First-principles data

[HSE06-D3(BJ)//r²SCAN+rVV10] bare a-Al2O3, reaction Al(CH3COO)2* + CH3COOH(g) → Al(CH3COO)3* + H* (on O) at a top Al atom (originally bonded to 3 O), 1.11 nm² cell (remark: not checked against measurements; one patch of a glass that a learned potential made): ligand-uptake reaction energy = -1.42 eV
[transition-state theory on r²SCAN+rVV10] methyl-functionalized amorphous SiO2 (model of SiOCH) with 2.8 Si-CH3/nm² and 1.4 OH/nm², reaction OH* + Hthd → thd* + H2O (Hthd = 2,2,6,6-tetramethyl-3,5-heptanedione (enol)), 1.45 nm² cell, gas at 10 Pa (remark: this method missed its lab check on sticking probabilities; a higher saddle may lie on the way; one patch of a glass that a learned potential made; the slab may have a lower form): log10 of the site-normalized net reaction rate in s⁻¹ at 150 °C, with competing channels neglected = -13.7, log10 of the site-normalized net reaction rate in s⁻¹ at 250 °C, with competing channels neglected = -11.6, log10 of the site-normalized net reaction rate in s⁻¹ at 350 °C, with competing channels neglected = -10.3, log10 of the site-normalized net reaction rate in s⁻¹ at 450 °C, with competing channels neglected = -9.2
[r²SCAN+rVV10] TiN(111), with a full layer of O in the places of the next N, and H on one O in three, reaction O-H* + Hf(NMe2)4 → O-Hf(NMe2)3* + HNMe2 (with further changes of bonds; Hf(NMe2)4 = tetrakis(dimethylamido)hafnium), 0.93 nm² cell (remark: other bonds change too): final-state (FS) bond length of the new Hf–O bond = 2.14 Å
[r2SCAN] amorphous Ga2O3, Ga atom (bonded to 4 O; 3.35 Å from the defect) at interstitial H (charge -1; as a hydroxyl; nearest metals Ga at 2.5 Å, Ga at 2.5 Å, Ga at 2.8 Å, Ga at 3.0 Å and Ga at 3.0 Å) (remark: not checked against measurements; a learned potential made the glass; metals trap two of the electrons, and in HSE06 such forms are almost never as stable as charge +1; includes a lasting rearrangement of the glass; without the cell's charged background, about 0.2 eV higher per unit of positive charge; with the core hole its sign may differ): initial-state chemical shift of the Ga 1s binding energy from its mean in the defect-free film = 0.57 eV, change in the atom's initial-state Ga 1s binding energy on introducing the defect = 0.06 eV
[DD-PBE0 on HSE06 geometries] diamond cubic Si (Fd-3m), Ag on Si's site, charge -1, spin 1, about C3v symmetry, nucleus: Si with 4 Si at 2.35 to 2.36 Å, 3.85 Å from the atom with the most spin, mean of 6 alike (remark: the ground state is unsure; the isotropic part lacks core polarization): isotropic hyperfine constant a(²⁹Si) = -5.24 MHz, ²⁹Si anisotropic hyperfine parameter b (with A∥ = a + 2b) = -1.74 MHz
[PBEsol] fluorite-type nickel disilicide, Pd dopant on a Ni site (Pd_Ni) (remark: not checked against measurements): elastic dipole P, with Pij = P δij (positive for expansion of the host) = 8.5 eV
[ωB97M-V//ωB97X-D3(BJ)] neutral loss of CF3 on electron ionization of gas-phase As(CF3)2 (giving rearranged As(CF3)⁺ + 2e⁻) (remark: not checked against measurements): thermodynamic threshold energy at 0 K = 11.09 eV
[CCSD(T)//PBE0-D3(BJ)] gas-phase reaction SiH2(OH2) → SiH2 + H2O (remark: not checked against measurements): bond-breaking enthalpy at 298 K = 54.5 kJ/mol